Computed values

At the GGA-PBEsol level, the (100) surface of Ag$_2$S$_3$ (Fdd2, orthorhombic) (9.0 Å film) shows an IP of 5.46 eV.
According to HSE, the (11-20) surface of GaInTe (P3m1, trigonal) (4.2 Å film) has an IP of 4.43 eV.
At the HSE12 level, the (11-20) surface of Al$_2$AsSb (P3m1, trigonal) (4.2 Å film) shows an IP of 6.03 eV.
At the HSE level, the (010) surface of GaCdCuS$_3$ (Cm, monoclinic) (7.7 Å film) shows an IP of 6.04 eV.
According to HISS, the (010) surface of YSeO$_3$F (P2$_1$/m, monoclinic) (10.5 Å film) has an IP of 8.04 eV.
At the HISS level, the (10-10) surface of ThFr$_2$I$_6$ (P-3m1, trigonal) (21.8 Å film) shows an IP of 6.56 eV.
According to HSE, the (100) surface of RaLi$_2$SiS$_4$ (I-42m, tetragonal) (13.2 Å film) has an IP of 6.52 eV.
According to DFT-LDA, the (10-10) surface of AlIn$_2$As$_3$ (P6$_3$mc, hexagonal) (3.6 Å film) has an IP of 5.28 eV.
At the r2SCAN+rVV10 level, the (010) surface of Al$_2$In$_3$N$_2$P$_3$ (Imm2, orthorhombic) (7.7 Å film) shows an IP of 4.96 eV.
At the HSE level, a substitutional Ga impurity at the Si site in a sheet of SiS$_2$ (4.17% Ga) shows an IP of 6.92 eV.
At the LAK level, the (100) surface of Sn$_2$CaRb$_2$Se$_4$ (C2/m, monoclinic) (7.7 Å film) shows an IP of 4.68 eV.
According to TASK, an isolated sheet of sodium tin tribromide (Cmc21) (1-layer slab) has an IP of 6.63 eV.
According to rVV10, a freestanding sheet of SbBO$_3$ (P-1, triclinic) (2 layers) has an IP of 5.94 eV.
At the GGA-PBEsol level, the (110) surface of CaGaI3 (C2/m) (6.5 Å film) shows an IP of 5.93 eV.
According to vdW-DF-cx, a thin film exposing the (010) face of GaNaK$_2$As$_2$ (about 7 Å thick, with Rb for the outermost K) has an IP of 1.36 eV.
At the AM05 level, the (11-20) surface of AlCaSiH (P3m1, trigonal) (10.3 Å film) shows an IP of 4.03 eV.
At the r²SCAN level, the (001) surface of In2S2Se (C2/c) (6.0 Å film) shows an IP of 5.96 eV.
At the r²SCAN level, the (010) surface of AlAg$_2$Mn$_2$S$_6$ (C2/m, monoclinic) (10.1 Å film) shows an IP of 5.49 eV.
According to DFT-LDA, the (11-20) surface of BiLi$_2$CsBr$_6$ (R-3, rhombohedral) (10.4 Å film) has an IP of 6.81 eV.
At the r2SCAN+rVV10 level, the (010) surface of CdCu$_2$GeSe$_4$ (Pmn2$_1$, orthorhombic) (13.7 Å film) shows an IP of 5.14 eV.
At the HSE level, the (100) surface of ZnMg$_2$SSe$_2$ (Cmc2$_1$, orthorhombic) (12.3 Å film) shows an IP of 6.72 eV.
At the r²SCAN level, the (010) surface of Pb$_3$MgS$_3$Se (Cm, monoclinic) (8.2 Å film) shows an IP of 4.96 eV.
According to mBEEF, the (100) surface of GaIn$_2$PSb$_2$ (I-4m2, tetragonal) (10.9 Å film) has an IP of 4.87 eV.
At the DFT-LDA level, the (001) surface of RhAsTe (P2$_1$3, cubic) (15.4 Å film) shows an IP of 5.06 eV.
At the GGA-PBEsol level, the (101) surface of ZnLaPO (P4/nmm, tetragonal) (3.6 Å film) shows an IP of 3.98 eV.
According to HLE16, the (11-20) surface of RbGeSbBr6 (P312) (10.8 Å film) has an IP of 7.92 eV.
At the SCAN+rVV10 level, the (11-20) surface of Ca3STe2 (P-3m1) (4.3 Å film) shows an IP of 5.05 eV.
According to GGA-PBEsol, the (100) surface of HfGeO$_4$ (P4/nbm, tetragonal) (12.7 Å film) has an IP of 7.52 eV.
At the HSE level, the (10-11) surface of Cu$_2$SrSe$_2$ (P-3m1, trigonal) (9.5 Å film) shows an IP of 4.27 eV.
At the r²SCAN level, the (010) surface of B$_4$NP$_2$As (Cm, monoclinic) (6.1 Å film) shows an IP of 5.84 eV.
At the mBEEF level, the (10-10) surface of RhNaRb$_2$Cl$_6$ (P-3m1, trigonal) (12.0 Å film) shows an IP of 5.94 eV.
At the r²SCAN level, the (010) surface of OsCs$_2$O$_2$F$_4$ (C2/m, monoclinic) (9.5 Å film) shows an IP of 5.13 eV.